Compound & System & Method & Remark & Energy of the equally strained parent crystal relative to the unstrained bulk monoclinic (P21/c) phase [meV per cation] \\
\hline
vacuum-separated HfO$_2$ (100) slab containing 8 cation planes and constructed from the tetragonal structure (space group P42/nmc) & indexed on a 3.6 × 3.6 × 5.2 Å cell, at -1.5% biaxial strain, bare & one-shot HSE06 on r²SCAN+rVV10 orbitals and geometries & not checked against measurements & 173.7 \\